First-principles data

Crystal & Symmetry & System & Method & Remark & Surface energy [J m-2] & experiment \\
\hline
scandium(II) oxide (ScO) & R$\bar{3}$m, rhombohedral & (11$\bar{2}$0) slab, 9.8 Å film & HISS & doubtful: it includes the strain energy of another functional's geometry & 1.19 & - \\
Sc$_5$Ru$_4$Ga(110) surface & P4/mmm, tetragonal & 9.1 Å film & HISS & doubtful: it includes the strain energy of another functional's geometry & 2.03 & - \\
Ba8La & I4/mmm & (100) surface, 12.6 Å film & WC & doubtful: it includes the strain energy of another functional's geometry & 0.61 & - \\
NiSeS(001) surface & P2$_1$3, cubic & 8.5 Å film & HISS & doubtful: it includes the strain energy of another functional's geometry & -0.60 & - \\
Al$_2$B$_2$P$_3$As(11$\bar{2}$0) surface & P3m1, trigonal & 7.0 Å film & PBEsol & - & 0.44 & - \\
AgCu$_2$Al$_4$(100) surface & I4mm, tetragonal & 6.9 Å film & WC & doubtful: the cell's symmetry or starting geometry may have kept it from a lower structure & 1.37 & - \\
Ca$_4$La$_2$As$_3$O$_2$(101) surface & I4/mmm, tetragonal & 8.9 Å film & SevenNet-0 (machine-learned potential) & - & 0.51 & - \\
TiPtSi2 & Pmn21 & (010) surface, 16.7 Å film & BEEF-vdW & doubtful: it includes the strain energy of another functional's geometry & 1.57 & - \\
magnesium pyrovanadate (Mg$_2$V$_2$O$_7$) & C2/m, monoclinic & (110) slab, 5.0 Å film & r2SCAN+D3(BJ) & - & 0.81 & - \\
WCr(110) surface & Pm$\bar{3}$m, cubic & 4.2 Å film & LDA & doubtful: it includes the strain energy of another functional's geometry & 3.43 & - \\
Ni3Sn2 & R-3m & (10-11) surface, 17.6 Å film & SevenNet-l3i5 (machine-learned potential) & - & 0.93 & - \\
Pd$_2$NiAu$_3$Sn$_6$(110) surface & C2/m, monoclinic & 8.1 Å film & HSE06 & doubtful: it includes the strain energy of another functional's geometry & 0.93 & - \\
Zr3AuC & Cmcm & (110) surface, 6.5 Å film & r2SCAN & - & 2.04 & - \\
ordered In$_{0.4}$Ga$_{0.4}$Al$_{0.2}$Sb(100) surface & I$\bar{4}$m2, tetragonal & 6.7 Å film & PET-OMat-S+D3(BJ) (machine-learned potential) & - & 0.63 & - \\
Nb2B3 & Cmcm & (001) surface, 6.2 Å film & vdW-DF-C09 & doubtful: it includes the strain energy of another functional's geometry & 3.74 & - \\
Au5CuSn6 & P-31m & (11-20) surface, 7.4 Å film & HSE06 & doubtful: it includes the strain energy of another functional's geometry & 0.67 & - \\
In & P63/m & (10-10) surface, 10.1 Å film & BLYP & doubtful: it includes the strain energy of another functional's geometry & 0.10 & In (I4/mmm): mean surface energy = 0.63 J/m² (generally measured just below the melting point) \\
YPt$_2$Si(100) surface & Pnma, orthorhombic & 7.3 Å film & BLYP & doubtful: it includes the strain energy of another functional's geometry & 1.33 & - \\
Sc2Te3 & R-3 & (11-20) surface, 10.6 Å film & LDA & doubtful: it includes the strain energy of another functional's geometry & 0.66 & - \\
SrAgAl$_2$Si(100) surface & Imm2, orthorhombic & 6.3 Å film & LDA & doubtful: it includes the strain energy of another functional's geometry & 1.20 & - \\
NaRhS2 & P-3m1 & (11-20) surface, 7.2 Å film & PBEsol & - & 1.08 & - \\
gallium orthotantalate (GaTaO$_4$) & Pbcn, orthorhombic & (010) slab, 17.4 Å film & mBEEF & doubtful: it includes the strain energy of another functional's geometry & 1.03 & - \\
ordered Ta$_{0.75}$Nb$_{0.25}$P(100) surface & Imm2, orthorhombic & 8.2 Å film & HSEsol & doubtful: it includes the strain energy of another functional's geometry & 2.96 & - \\
CaScPt$_2$Ga$_2$(11$\bar{2}$0) surface & P$\bar{3}$m1, trigonal & 4.4 Å film & PET-OMAD-S (machine-learned potential) & - & 1.28 & - \\
LaNi4In6 & I-42m & (100) surface, 10.0 Å film & r2SCAN & - & 1.40 & - \\
Mg2CdO3 & Cc & (010) surface, 10.1 Å film & r2SCAN & - & 1.25 & - \\
Cu2Zn3 & Fdd2 & (100) surface, 8.7 Å film & HSE06 & doubtful: it includes the strain energy of another functional's geometry & 0.96 & - \\
Fe$_2$PtNi(100) surface & I4/mmm, tetragonal & 5.5 Å film & r2SCAN+rVV10 & doubtful: it includes the strain energy of another functional's geometry & 2.75 & - \\
LaNb$_2$O$_6$(010) surface & C2/m, monoclinic & 8.1 Å film & SevenNet-0 (machine-learned potential) & - & 0.57 & - \\
Be$_2$Zn$_3$SSe$_4$(100) surface & I$\bar{4}$m2, tetragonal & 5.7 Å film & PBEsol & - & 0.50 & - \\
Sr4SbBr5 & C2/m & (010) surface, 4.6 Å film & r2SCAN+SOC & doubtful: it includes the strain energy of another functional's geometry & 0.38 & - \\
VIr$_2$Al$_8$(001) surface & Immm, orthorhombic & 16.6 Å film & HSE06 & doubtful: it includes the strain energy of another functional's geometry & 2.22 & - \\